Calculated properties

According to r2SCAN, hexagonal O4TaTl3 (space group P63, hexagonal) has an electronic permittivity of 3.76, a lowest optical vibration at Γ of 23 cm⁻¹ and a highest vibration at Γ, with the longitudinal shift of 831 cm⁻¹.
In the lab, CaTiO3 (Pnma) shows an electronic permittivity of 6 (from n squared). At the B3LYP level, rhombohedral CaTiO3 (calcium titanium trioxide) (space group R-3c, rhombohedral) shows an electronic permittivity of 5.16, a lowest optical vibration at Γ of -162 cm⁻¹ and a highest vibration at Γ, with the longitudinal shift of 828 cm⁻¹.
According to HSE06, monoclinic Lu2Si2O7 (lutetium disilicate) (space group C2/m, monoclinic) has an electronic permittivity of 2.97, a lowest optical vibration at Γ of 91 cm⁻¹ and a highest vibration at Γ, with the longitudinal shift of 1174 cm⁻¹.
According to r2SCAN, orthorhombic O41Sb24V2 (space group P222, orthorhombic) has an electronic permittivity of 5.56, a lowest optical vibration at Γ of -137 cm⁻¹ and a highest vibration at Γ, with the longitudinal shift of 819 cm⁻¹.
According to HSEsol, rhombohedral Se3TeZn4 (space group R3m, rhombohedral) has an electronic permittivity of 6.53, a lowest optical vibration at Γ of 39 cm⁻¹ and a highest vibration at Γ, with the longitudinal shift of 250 cm⁻¹.
According to r2SCAN, trigonal Nb2O9Sr4 (space group P-3c1, trigonal) has an electronic permittivity of 3.72, a lowest optical vibration at Γ of 57 cm⁻¹ and a highest vibration at Γ, with the longitudinal shift of 743 cm⁻¹.
At the r2SCAN level, orthorhombic Ag2S (silver(I) sulfide) (space group Cmcm, orthorhombic) shows an electronic permittivity of 9.06.
At the HSE06, on the structure from r2SCAN level, triclinic O7Ti2V2 (space group P-1, triclinic) shows an electronic permittivity of 5.64.
At the HSEsol level, Mg3HgTe4 (space group P-43m) shows an electronic permittivity of 6.15, a lowest optical vibration at Γ of 35 cm⁻¹ and a highest vibration at Γ, with the longitudinal shift of 286 cm⁻¹.
According to r2SCANh, tetragonal BeTe2Zn (space group P-4m2, tetragonal) has an electronic permittivity of 7.05, a lowest optical vibration at Γ of 79 cm⁻¹ and a highest vibration at Γ, with the longitudinal shift of 484 cm⁻¹.
According to HSE06, on the structure from r2SCAN+U, inverse trirutile Cr2O6W has an electronic permittivity of 5.64.
According to r2SCAN, trigonal BaZnO2 (barium zinc oxide) (space group P3121, trigonal) has an electronic permittivity of 3.87, a lowest optical vibration at Γ of 76 cm⁻¹ and a highest vibration at Γ, with the longitudinal shift of 629 cm⁻¹.